rev-vdW-DF2//r2SCAN+rVV10 run on α-cristobalite SiO2(101) with 4.9 single silanols per nm², reaction O-W(NtBu)2(NMe2)* + N2H4 → O-W(NtBu)2(NHNH2)* + HNMe2 (co-reactant's ligand exchange; following O-H* + W(NtBu)2(NMe2)2 → O-W(NtBu)2(NMe2)* + HNMe2; the grafted W is bonded to one O of the surface), 1.63 nm² cell (remark: not checked against measurements) finished: energy of adsorption of the unreacted species (exothermic taken as negative) = -0.77 eV, E(separated products) − E(separated reactants) = 0.14 eV, energy of the separated products relative to the separated reactants for the best site identified = -0.14 eV, reaction energy from isolated reactants to adsorbed products (before desorption) = -0.49 eV, energy cost of releasing the product molecule from the surface into the gas phase = 0.62 eV
RPBE//r2SCAN+rVV10 run on Cl-terminated Si(100)-(2×1) (one Cl per dimer atom), etch step (*O)2(*SiCl)SiCl + Cl2(g) → (*O)2SiCl2 + *SiCl2 (Cl2 breaking the Si-Si dimer bond; O inserted in two of its back bonds), computational cell spanning 1.18 nm² in the surface plane (remark: not checked against measurements) finished: adsorption energy of the pre-reaction complex (negative if exothermic) = 0.09 eV, ΔE_rxn from isolated reactants to product = -1.25 eV
RPBE//r2SCAN+rVV10 run on (OH + H)/Ge(100)-(2×1) (one pair on each dimer, every OH on the same side of the row), etch step (*Ge)2(*GeH)Ge(OH) + HBr(g) → (*Ge)2(*GeH)GeBr + H2O(g) (HBr replacing OH), Ge with initial-state bonds to O at 1.80 Å and to Ge at 2.44, 2.45 and 2.52 Å, 1.80 Å bond cleaving, in a 1.28 nm² cell (remark: not checked against measurements; a proton is already shared or passed in the adsorbed state) finished: adsorption energy of the pre-reaction complex (negative if exothermic) = -0.25 eV